Computed values

* reaction AlH2(acac)* → AlH(acac)* + H* on Al/Ir-terminated IrAl(110), acac: acetylacetonate: rev-vdW-DF2 (remark: this method puts whole depositions too far uphill; a bond is so stretched that an adsorbate may be little more than its pieces) reaction energy E_rxn, non-interacting separate adsorbates -0.17 eV